{"formula": "Ag3Ca2GaSn4", "sg": "#115", "xc": "r2SCAN", "absolute value of the nuclear quadrupole coupling constant of gallium [MHz]": 13.6, "Ga NQR frequency ν_NQR (highest line) [MHz]": 6.82}
{"formula": "B6Nb2Ta", "sg": "#191", "xc": "r2SCAN", "absolute value of the nuclear quadrupole coupling constant of niobium [MHz]": 34.4, "Nb NQR frequency ν_NQR (highest line) [MHz]": 5.74, "V_zz at the B nucleus [×10²¹ V/m²]": 0.06, "EFG asymmetry parameter η at the B site": 0.41, "absolute value of the nuclear quadrupole coupling constant of boron [MHz]": 0.063, "B NQR frequency ν_NQR (highest line) [MHz]": 0.033}
{"formula": "PdPt4Sb", "sg": "#2", "xc": "r2SCAN", "absolute value of the nuclear quadrupole coupling constant of antimony [MHz]": 141, "Sb NQR frequency ν_NQR (highest line) [MHz]": 40.6}
{"formula": "Li2NNbO2", "sg": "#15", "xc": "r2SCAN", "absolute value of the nuclear quadrupole coupling constant of oxygen [MHz]": 0.600, "O NQR frequency ν_NQR (highest line) [MHz]": 0.175, "V_zz at the N nucleus [×10²¹ V/m²]": -2.66, "EFG asymmetry parameter η at the N site": 0.27, "absolute value of the nuclear quadrupole coupling constant of nitrogen [MHz]": 1.32, "N NQR frequency ν_NQR (highest line) [MHz]": 1.07}
{"formula": "Rb2LiRhCl6", "sg": "P-3m1", "xc": "r2SCAN+rVV10", "absolute value of the nuclear quadrupole coupling constant of chlorine [MHz]": 36.2, "Cl NQR frequency ν_NQR (highest line) [MHz]": 18.1}
{"formula": "BaSn6Sr2", "sg": "#191", "xc": "r2SCAN", "absolute value of the nuclear quadrupole coupling constant of strontium [MHz]": 2.86, "Sr NQR frequency ν_NQR (highest line) [MHz]": 0.477, "V_zz at the Sn nucleus [×10²¹ V/m²]": -10.1, "EFG asymmetry parameter η at the Sn site": 0.15}
{"formula": "C18H24CuN2O16S2", "sg": "P-1", "xc": "r2SCAN+rVV10", "absolute value of the nuclear quadrupole coupling constant of copper [MHz]": 97.1, "Cu NQR frequency ν_NQR (highest line) [MHz]": 48.5, "V_zz at the S nucleus [×10²¹ V/m²]": 3.14, "EFG asymmetry parameter η at the S site": 0.20, "absolute value of the nuclear quadrupole coupling constant of sulfur [MHz]": 5.27, "S NQR frequency ν_NQR (highest line) [MHz]": 2.65}
{"formula": "Ba3MoO9Sc2", "sg": "#164", "xc": "r2SCAN", "absolute value of the nuclear quadrupole coupling constant of molybdenum [MHz]": 0.554, "Mo NQR frequency ν_NQR (highest line) [MHz]": 0.166}
{"formula": "Ba2In2Mg2Sr", "sg": "#166", "xc": "r2SCAN", "absolute value of the nuclear quadrupole coupling constant of strontium [MHz]": 10.1, "Sr NQR frequency ν_NQR (highest line) [MHz]": 1.68, "V_zz at the Mg nucleus [×10²¹ V/m²]": 1.99, "EFG asymmetry parameter η at the Mg site": 0.00, "absolute value of the nuclear quadrupole coupling constant of magnesium [MHz]": 9.58, "Mg NQR frequency ν_NQR (highest line) [MHz]": 2.87}
{"formula": "RuSn3Sr", "sg": "#107", "xc": "r2SCAN", "absolute value of the nuclear quadrupole coupling constant of ruthenium [MHz]": 33.8, "Ru NQR frequency ν_NQR (highest line) [MHz]": 10.1}
{"formula": "Bi2Mg2Sr", "sg": "#164", "xc": "r2SCAN+rVV10", "absolute value of the nuclear quadrupole coupling constant of magnesium [MHz]": 0.280, "Mg NQR frequency ν_NQR (highest line) [MHz]": 0.084, "V_zz at the Bi nucleus [×10²¹ V/m²]": 1.77, "EFG asymmetry parameter η at the Bi site": 0.00, "absolute value of the nuclear quadrupole coupling constant of bismuth [MHz]": 18.0, "Bi NQR frequency ν_NQR (highest line) [MHz]": 3.00}
{"formula": "BiCdCsTe3", "sg": "#63", "xc": "r2SCAN+rVV10", "absolute value of the nuclear quadrupole coupling constant of bismuth [MHz]": 174, "Bi NQR frequency ν_NQR (highest line) [MHz]": 28.9, "V_zz at the Cd nucleus [×10²¹ V/m²]": -4.76, "EFG asymmetry parameter η at the Cd site": 0.59}
{"formula": "BaO6SnSrZr", "sg": "#216", "xc": "r2SCAN", "absolute value of the nuclear quadrupole coupling constant of oxygen [MHz]": 2.55, "O NQR frequency ν_NQR (highest line) [MHz]": 0.748}
{"formula": "FeGdO3Rb", "sg": "#11", "xc": "r2SCAN+U", "absolute value of the nuclear quadrupole coupling constant of gadolinium [MHz]": 621, "Gd NQR frequency ν_NQR (highest line) [MHz]": 358, "V_zz at the Fe nucleus [×10²¹ V/m²]": 23.1, "EFG asymmetry parameter η at the Fe site": 0.28}
{"formula": "Co6Sc12Te", "sg": "#204", "xc": "r2SCAN", "absolute value of the nuclear quadrupole coupling constant of cobalt [MHz]": 53.0, "Co NQR frequency ν_NQR (highest line) [MHz]": 10.7, "V_zz at the Te nucleus [×10²¹ V/m²]": 0.00}
{"formula": "LaPd2ScSn2", "sg": "#164", "xc": "r2SCAN", "absolute value of the nuclear quadrupole coupling constant of scandium [MHz]": 9.70, "Sc NQR frequency ν_NQR (highest line) [MHz]": 2.08, "V_zz at the Pd nucleus [×10²¹ V/m²]": 5.73, "EFG asymmetry parameter η at the Pd site": 0.00, "absolute value of the nuclear quadrupole coupling constant of palladium [MHz]": 91.5, "Pd NQR frequency ν_NQR (highest line) [MHz]": 27.5}